- cubic YH2 (111)/tetragonal FeF2 (110) interface: r2SCAN+rVV10 minimum interfacial distance 2.17 Å, interface dipole -1.19 eV
- NiAl(001)/GaAs(001) interface with Ge substituted for Ga, areal density 1.56 × 10¹⁴ cm⁻²: DFT-r2SCAN (remark: the reference site may not be converged; an idealized interface; this method failed its lab check on Si and Ge) interface segregation energy with respect to a bulk-like site in GaAs -0.66 eV